Calculated properties

crystal	case	method	r_min(Y–O_phosphoryl) [Å]	longest bond length from Y to the ligand's phosphoryl O [Å]	shortest Y–O(water) distance [Å]	longest Y–water bond distance [Å]
aqueous [Y(C2H6O7P2)(H2O)7]⁺	capped square antiprismatic, singlet, ligand bound by 2 phosphoryl O, protonated at alcohol O and phosphoryl O ×2; ligand, in any protonation state: 1-hydroxyethane-1,1-diphosphonate	B3LYP-D4/C-PCM with no outer waters	2.302	2.360	2.445	2.565